Computed values

HSE06+BSE run on orthorhombic BiInO₃ (bismuth indate) (Pmc2₁) finished: electron–hole binding energy of the lowest direct excitonic state = 0.398 eV, refractive index n at 589 nm with electron-hole interaction = 2.449
r2SCAN+SOC run on rhombohedral BaRuAs₂ (R3̄m) finished: near-Fermi-level density of states (DOS, window half-width ≈ 0.2 eV) = 0.524 states/eV per atom
HSE06 run on monoclinic Ca₄LaB₃O₁₀ (Cm) finished: calculated band gap = 6.06 eV
r2SCAN run on MgPb3Sn2Se6 (P3m1), +3.6% shear strain between [11-20] and [1-100] (remark: doubtful: the cell's symmetry or starting geometry may have kept it from a lower structure) finished: strain energy per atom = 2.939 meV per atom, shear stress = 0.955 GPa